UNCl (No. 129) | optPBE-vdW | magnetic moment: 0.67 μB per atom
Mo3Al2C (No. 213), In_Al, substitution level 1/8 | r²SCAN+SOC | substitution energy: 1.10 eV
Ni3Sn2Sb (Cmcm), (100) surface, 11.8 Å film | r2SCAN | calculated band gap: 0.00 eV
Na4In4AsP3 (P1) | PBEsol | hole mass (harmonic mean over directions): 0.469 m_e | shear modulus (Hill average): 15.02 GPa | Young's modulus (Hill average): 39.16 GPa | highest zone-centre vibration of the computed cell: 282.4 cm⁻¹ | energy of mixing from NaInP and NaInAs in the C2/m structure: 1.087 meV/atom | Poisson's ratio (Hill average): 0.304
TiHfTaSe6 (No. 8), free-standing 2D crystal, 1-layer-thick film | HSE06+D3(BJ) (remark: doubtful: it includes the strain energy of another functional's geometry) | formation energy: -1.03 eV per atom
TaMo3C4 (No. 221) | RPA@r²SCAN | formation energy: -0.09 eV per atom
AsOF (No. 33), neutral V_F, calculated in a cell of 24 atoms | B3PW91 | calculated gap between filled and empty levels: 2.737 eV | net spin moment of the cell: 1 μB | largest spin moment on one atom: 0.408 μB
BaIrRhCu(11-20) slab (No. 160), 4.3-Å-thick slab | HSE06 | calculated band gap: 0.00 eV
La2GaAl5 (No. 38), Cd_Ga, substitution level 1/4 | PBEsol | substitution energy: 0.73 eV
CdHg3ZnTe5 (No. 160) | PBEsol | formation energy: -0.23 eV per atom
SrSc2Te4 (P21/m) | r2SCAN | lattice constant a: 4.274 Å | lattice constant b: 14.67 Å | lattice constant c: 7.288 Å
Ta2WN3(11-20) slab (No. 187), 8.7-Å-thick slab | HSE06 | density of states within about 0.2 eV of the Fermi level: 0.273 states/eV per atom